DFT results

SiH3CH3(ads) → SiH2CH3(ads) + H(ads) on iPr-dad-precovered (0.6 nm⁻²) Ni/Si-terminated NiSi(111), 1.54 nm² cell, iPr-dad: 1,4-diisopropyl-1,4-diazabutadiene / rev-vdW-DF2 (remark: not checked against measurements; an adsorbed state may be short-lived) / energy of reaction with all species adsorbed separately: -1.22 eV
reaction Ni(Me-amd)2* + H* → Ni(Me-amd)* + HMe-amd* on Al-terminated NiAl(100), HMe-amd: N,N'-dimethylacetamidine, Me-amd: N,N'-dimethylacetamidinate / rev-vdW-DF2 (remark: this method puts whole depositions too far uphill) / energy of reaction with all species adsorbed separately: -0.66 eV
the reaction H2O* → OH* + H* on Ru(10-15) precovered with 5.9 C2H5 per nm², 1.35 nm² cell / RPBE//rev-vdW-DF2 (remark: not checked against measurements; the layer rearranges into a lower form than its reference; the layer has a lower arrangement that the search missed; the search may have missed a lower arrangement of the layer) / energy of reaction with all species adsorbed separately: -0.40 eV
the reaction Co(CO)2* → Co(CO)* + CO* on Al/Co-terminated CoAl(110) precovered with 13.2 Al per nm², 0.91 nm² cell / optB88-vdW//rev-vdW-DF2 (remark: this method puts whole depositions too far uphill) / energy of reaction with all species adsorbed separately: -0.48 eV
the reaction CH3CH2CH2CH3* → CH3CH2CH2CH2* + H* on Co/Si-terminated CoSi2(110) / r2SCAN+rVV10//rev-vdW-DF2 (remark: not checked against measurements) / energy of reaction with all species adsorbed separately: -0.11 eV
elementary step CH3OH* → CH3O* + H* on CH2CHCHCH2-covered Mo(110) with 1.8 preadsorbed CH2CHCHCH2 per nm², surface cell area 1.12 nm² / rev-vdW-DF2 (remark: not checked against measurements; the layer has a lower arrangement that the search missed) / energy of reaction with all species adsorbed separately: -1.67 eV
a-Si3N4 (NH2 areal density = 4.3 nm⁻², NH areal density = 4.3 nm⁻²), etch step (*N)2(*NH)SiF + HF(g) + NH3(g) → (*N)2SiF2 + *NH2 + NH3(g) (HF breaking the Si-N back bond (to *NH), with NH3 as the proton's relay), attack on the 1.70 Å bond of the Si with pre-reaction bonds to F (1.61 Å) and N (1.70, 1.78, 1.82 Å), in a cell of 1.16 nm² / RPBE//r2SCAN+rVV10 (remark: not checked against measurements; its edge-sharing tetrahedra may be unusually reactive; one patch of a glass that a learned potential made; one site of one small amorphous model; other bonds change too; the surface is metastable, as it has a lower form) / energy of the separated products relative to the separated reactants: 1.71 eV / reaction energy ΔEr (free reactants to adsorbed products, desorption excluded): 1.81 eV / desorption energy of the gas-phase product: -0.10 eV
the reaction HF* + O* → OH* + F* on Al/Cu-terminated θ-CuAl2(101) / RPBE//rev-vdW-DF2 (remark: not checked against measurements) / energy of reaction with all species adsorbed separately: -1.11 eV
the reaction Al(CH3O)(CH3)* → Al(CH3)* + CH3O* on Al-terminated D023-ZrAl3(110) / r2SCAN+rVV10//rev-vdW-DF2 (remark: this method puts whole depositions too far uphill) / energy of reaction with all species adsorbed separately: 0.08 eV
reaction Hf(CH3O)(MeCp)2(CH3)(NH)* → Hf(CH3O)(MeCp)2(CH3)* + NH* on Hf/N-terminated HfN(100) / RPBE//rev-vdW-DF2 (remark: this method puts whole depositions too far uphill) / energy of reaction with all species adsorbed separately: 0.65 eV
CH3CH2I* dissociation to C2H5* and I* on Rh(111) with 1.9 preadsorbed methylcyclopentadienyl groups per nm², surface cell area 1.57 nm² / RPBE//rev-vdW-DF2 (remark: not checked against measurements) / energy of reaction with all species adsorbed separately: -1.24 eV
the reaction Al(C2H5)2* → Al(C2H5)* + C2H5* on Al-terminated Ni2Al3(10-11) / r2SCAN+rVV10//rev-vdW-DF2 (remark: this method puts whole depositions too far uphill) / energy of reaction with all species adsorbed separately: -0.60 eV
Si(100)-(2×1), with one Cl on each dimer atom, etch step Cl(g) → Cl (on the site's own Si and its neighbour Si), with the surface's Si-Si (the named bond) parted (the first reaction of Cl• near the Si-Si dimer bond of (*Si)2(*SiCl)SiCl; doped with As; As in place of a subsurface Si, two bonds from the site), 1.18 nm² cell / r2SCAN+rVV10 (remark: not checked against measurements; a state is metallic, and so sensitive to the k-mesh; for very heavy doping, and the dopant's effect is uncertain by about 0.1 eV; without the halogen atom's spin-orbit coupling) / reaction energy from separated reactants to product: -2.41 eV
α-quartz SiO2(0001) with 9.7 Q2 silanols (OH groups) per nm², etch step (*O)2Si(OH)2 + HF(g) + NH3(g) → (*O)2SiF(OH) + H2O(g) + NH3(g) (HF replacing OH, with NH3 as the proton's relay), 1.44 nm² surface cell / HSE06-D3(BJ)//r2SCAN+rVV10 (remark: not checked against measurements) / net reaction energy including product desorption, relative to the separated reactants: -0.07 eV / energy of the adsorbed products relative to the separated reactants, before desorption: -0.74 eV / desorption energy of the two gaseous products together: 0.67 eV
CH3CCH3* → CH3CCH2* + H* on η2-CuAl(001) (Al/Cu-terminated, axis convention b < c < a) / optB88-vdW//rev-vdW-DF2 (remark: not checked against measurements) / energy of reaction with all species adsorbed separately: 0.15 eV
MoOI2* → MoI2* + O* on the Mo/Si-terminated (110) surface of tetragonal MoSi2 / r2SCAN+rVV10//rev-vdW-DF2 (remark: this method puts whole depositions too far uphill) / energy of reaction with all species adsorbed separately: 0.43 eV